First-principles data

bare W(110), MoCl5 adsorbed on a full inhibitor layer of 1,2-ethanedithiol (bound by ethanedithiol → C2H4* + 2 S* + H2; 2.0 per nm²), 1.48 nm² cell / r2SCAN+rVV10 / d(Mo_mol···S_inh), shortest: 2.75 angstrom / Δz of the precursor's Mo from the undisturbed layer's top heavy atom, positive above it: 2.5 angstrom / Bader net charge of the adsorbate: -0.66 e
a-Al$_2$O$_3$ with an OH site density of 7.2 sites/nm², MoO2Cl2 adsorbed on a full inhibitor layer of 1-octanethiol (bound by OctSH + OH* → C8H17S* + H2O; 4.5 per nm²), less one molecule per cell,, 1.11 nm² cell / r2SCAN+rVV10 (remark: one patch of a glass that a learned potential made; the slab has a lower form) / d(Mo_mol···S_inh), shortest: 2.61 angstrom / Δz of the precursor's Mo from the undisturbed layer's top heavy atom, positive above it: -6.6 angstrom / Bader net charge of the adsorbate: -0.29 e